[a search for other structures (r2SCAN, from learned potentials' guesses)] Ca3PdGe3 (space group C2/m): energy of the lowest-lying other polymorph found by crystal structure prediction with respect to the given structure = 37 meV atom⁻¹
[a search for other structures (r2SCAN, from learned potentials' guesses)] MgAgHg (space group I4mm): energy of the lowest-lying other polymorph found by crystal structure prediction with respect to the given structure = 10 meV atom⁻¹